DFT results

tetragonal ordered YHf0.5Ti1.5Rh3 in I4mm, #107 by DFT-r2SCAN → density ρ 9.122 g/cc, average distance from each atom to its closest neighbor 2.713 angstrom, unit-cell parameter a 4.423 angstrom, lattice constant c 20.79 angstrom, average distance from Hf to its 8 nearest neighbors 2.707 angstrom, average distance from Ti to its 8 nearest neighbors 2.679 angstrom
Ca2AgAu3Ge2S8 in P2 by DFT-r2SCAN → density ρ 5.187 g/cc, average distance from each atom to its closest neighbor 2.338 angstrom, unit-cell parameter a 6.416 angstrom, b lattice parameter 7.008 angstrom, lattice constant c 8.411 angstrom, β angle of the conventional unit cell 91.94 °
cubic ordered Ta0.75Nb0.25FeCoGa in P-43m, #215 by DFT-PBEsol → density ρ 11.34 g/cc, average distance from each atom to its closest neighbor 2.535 angstrom, unit-cell parameter a 5.860 angstrom, average distance from Nb to its 8 nearest neighbors 2.539 angstrom, average distance from Ta to its 8 nearest neighbors 2.537 angstrom
cubic ordered Mg2Si0.5Ge0.5Se4 in F-43m, #216 by DFT-r2SCAN → density ρ 4.364 g/cc, average distance from each atom to its closest neighbor 2.450 angstrom, unit-cell parameter a 10.81 angstrom, average distance from Si to its 4 nearest neighbors 2.319 angstrom, average distance from Ge to its 4 nearest neighbors 2.402 angstrom
trigonal Rb5KAsBi in P3m1, #156 by DFT-HSE06 → density ρ 3.306 g/cc, average distance from each atom to its closest neighbor 3.586 angstrom, unit-cell parameter a 6.292 angstrom, lattice constant c 10.99 angstrom, average distance from K to its 3 nearest neighbors 3.742 angstrom, average distance from Rb to its 3 nearest neighbors 3.745 angstrom
orthorhombic AgRh3Ni5 in Fmm2, #42 by DFT-r2SCAN → density ρ 10.41 g/cc, average distance from each atom to its closest neighbor 2.518 angstrom, unit-cell parameter a 3.640 angstrom, b lattice parameter 11.18 angstrom, lattice constant c 11.13 angstrom, average distance from Ni to its 12 nearest neighbors 2.603 angstrom
monoclinic ordered Zr0.75Ti1.25Si in Pm, #6 by DFT-r2SCAN → density ρ 5.091 g/cc, average distance from each atom to its closest neighbor 2.632 angstrom, unit-cell parameter a 6.337 angstrom, b lattice parameter 5.072 angstrom, lattice constant c 6.346 angstrom, β angle of the conventional unit cell 90.72 °
monoclinic Au2GeO3 in Cc, #9 by DFT-r2SCAN → density ρ 9.273 g/cc, β angle of the conventional unit cell 113.6 °
monoclinic Be3Zn3SiGe5As12 in C2, #5 by DFT-r2SCAN → density ρ 4.983 g/cc, average distance from each atom to its closest neighbor 2.348 angstrom, unit-cell parameter a 7.816 angstrom, b lattice parameter 11.00 angstrom, lattice constant c 12.37 angstrom, β angle of the conventional unit cell 108.4 °
monoclinic Nb3Co2Rh in Cm, #8 by DFT-r2SCAN → density ρ 9.512 g/cc, average distance from each atom to its closest neighbor 2.620 angstrom, unit-cell parameter a 9.462 angstrom, b lattice parameter 5.549 angstrom, lattice constant c 7.246 angstrom, β angle of the conventional unit cell 113.5 °
cubic Ba4S3O in P-43m, #215 by DFT-PBEsol → density ρ 3.721 g/cc, average distance from each atom to its closest neighbor 2.744 angstrom, unit-cell parameter a 6.658 angstrom, average distance from O to its 4 nearest neighbors 2.595 angstrom, average distance from S to its 4 nearest neighbors 2.991 angstrom
monoclinic Sc6Zn6SnSi2 in C2/m, #12 by DFT-r2SCAN → density ρ 5.214 g/cc, average distance from each atom to its closest neighbor 2.641 angstrom, unit-cell parameter a 7.677 angstrom, b lattice parameter 13.15 angstrom, lattice constant c 5.291 angstrom, β angle of the conventional unit cell 93.86 °
Yb3AgHg2Ge3 in Amm2 by DFT-r2SCAN → density ρ 10.61 g/cc, average distance from each atom to its closest neighbor 2.820 angstrom, unit-cell parameter a 4.291 angstrom, b lattice parameter 12.62 angstrom, lattice constant c 7.197 angstrom, average distance from Ag to its 12 nearest neighbors 3.111 angstrom
monoclinic K3Ba6Bi2SbO3 in C2/m, #12 by DFT-HSE06 → density ρ 5.432 g/cc, average distance from each atom to its closest neighbor 2.902 angstrom, unit-cell parameter a 13.10 angstrom, b lattice parameter 7.656 angstrom, lattice constant c 9.321 angstrom, β angle of the conventional unit cell 91.03 °
triclinic ZrTa3Si4C8 in P1, #1 by DFT-r2SCAN → density ρ 7.271 g/cc, average distance from each atom to its closest neighbor 1.936 angstrom, unit-cell parameter a 5.856 angstrom, b lattice parameter 5.949 angstrom, lattice constant c 6.541 angstrom, average distance from Ta to its 5 nearest neighbors 2.189 angstrom
tetragonal ordered TiAgCuAl0.5Ga0.5 in P-4m2, #115 by DFT-r2SCAN → density ρ 7.426 g/cc, average distance from each atom to its closest neighbor 2.687 angstrom, average distance from Al to its 8 nearest neighbors 2.685 angstrom, average distance from Ga to its 8 nearest neighbors 2.698 angstrom
monoclinic ordered Y6Si0.5Ge0.5Te3Se2 in C2/m, #12 by DFT-r2SCAN → density ρ 5.774 g/cc, average distance from each atom to its closest neighbor 2.895 angstrom, unit-cell parameter a 14.32 angstrom, b lattice parameter 12.60 angstrom, lattice constant c 7.278 angstrom, β angle of the conventional unit cell 99.77 °
monoclinic ordered Hf0.5Zr1.25Ti0.25CN in C2/m, #12 by DFT-r2SCAN → density ρ 8.251 g/cc, average distance from each atom to its closest neighbor 2.266 angstrom, unit-cell parameter a 21.27 angstrom, b lattice parameter 3.255 angstrom, lattice constant c 5.633 angstrom, β angle of the conventional unit cell 95.07 °
tetragonal AgSbH4F2 in I4/mmm, #139 by DFT-r2SCAN → density ρ 3.825 g/cc, average distance from each atom to its closest neighbor 1.866 angstrom, unit-cell parameter a 5.156 angstrom, lattice constant c 8.872 angstrom, nearest-neighbor distance averaged over F atoms 1.999 angstrom, nearest-neighbor distance averaged over H atoms 1.820 angstrom
Mn2Fe2CoPd2Ni in Fmmm by DFT-PBEsol → density ρ 9.197 g/cc, average distance from each atom to its closest neighbor 2.556 angstrom, unit-cell parameter a 6.974 angstrom, b lattice parameter 7.474 angstrom, lattice constant c 7.649 angstrom, average distance from Fe to its 12 nearest neighbors 2.606 angstrom
orthorhombic Au6Sn2BiSb3 in Amm2, #38 by DFT-r2SCAN → density ρ 11.67 g/cc, average distance from each atom to its closest neighbor 2.815 angstrom, unit-cell parameter a 5.706 angstrom, b lattice parameter 5.707 angstrom, lattice constant c 17.42 angstrom, average distance from Sb to its 6 nearest neighbors 2.858 angstrom
monoclinic ordered ZnSiAs1.5P0.5 in C2, #5 by DFT-PBEsol → density ρ 4.444 g/cc, average distance from each atom to its closest neighbor 2.326 angstrom, unit-cell parameter a 12.10 angstrom, b lattice parameter 5.544 angstrom, lattice constant c 5.523 angstrom, β angle of the conventional unit cell 116.8 °
orthorhombic La3Pd3PtGa4 in Imm2, #44 by DFT-PBEsol → density ρ 8.793 g/cc, average distance from each atom to its closest neighbor 2.709 angstrom, unit-cell parameter a 4.018 angstrom, b lattice parameter 4.393 angstrom, lattice constant c 25.89 angstrom, average distance from Pd to its 3 nearest neighbors 2.528 angstrom
monoclinic TaNb2Mo2W6 in Cm, #8 by DFT-r2SCAN → density ρ 15.37 g/cc, average distance from each atom to its closest neighbor 2.745 angstrom, unit-cell parameter a 16.31 angstrom, b lattice parameter 3.188 angstrom, lattice constant c 7.163 angstrom, β angle of the conventional unit cell 105.4 °